[GFN1-xTB (tight binding)] MoS4W (#187), -1% axial strain in the [11-20] direction (remark: doubtful: it relaxed to a cell whose proportions differ from the given one's by over 8%): hole effective mass mh* harmonically averaged over directions = 0.744 m_0, elastic strain energy = 0.937 meV atom⁻¹, axial stress under uniaxial loading (tensile positive) = -1.742 GPa